{"formula": "RhCl3* → RhCl2* + Cl* on Al/Rh-terminated RhAl(110) with 4.9 preadsorbed C2H5 per nm²", "case": "periodic surface cell of 1.01 square nanometres", "xc": "rev-vdW-DF2", "remark": "this method missed its lab check on clean surfaces' barriers; the layer rearranges into a higher form than its reference, and a lower one may exist; further bonds break past the saddle", "activation barrier relative to the adsorbed reactant [eV]": 0.43, "TS energy vs. gas-phase reactant [eV]": -2.93, "transition-state destabilization relative to the clean surface, both energies referenced to the gas (positive = less stable) [eV]": 1.63}
{"formula": "the reaction Al(N(CH3)2)* → Al* + N(CH3)2* on Al/Ru-terminated RuAl(110)", "xc": "optB88-vdW//rev-vdW-DF2", "remark": "the same calculation in rev-vdW-DF2 missed its lab check", "activation barrier relative to the adsorbed reactant [eV]": 0.81}
{"formula": "the reaction Al(C2H5)3Cl* → Al(C2H5)3* + Cl* on Al-terminated D023-ZrAl3(110)", "xc": "r2SCAN+rVV10//rev-vdW-DF2", "remark": "the same calculation in rev-vdW-DF2 missed its lab check; only an estimate, as no saddle converged; further bonds break past the saddle", "activation barrier relative to the adsorbed reactant [eV]": 0.40}
{"formula": "reaction Rh(EtCp)(cod)* → Rh(cod)* + (EtCp)* on Rh(211) precovered with 1.1 (EtCp) per nm²", "case": "1.78 nm² cell, cod: 1,5-cyclooctadiene", "xc": "rev-vdW-DF2", "remark": "this method missed its lab check on clean surfaces' barriers; an adsorbate's ring lies on the surface, and has nearly left its metal", "activation barrier relative to the adsorbed reactant [eV]": 0.18}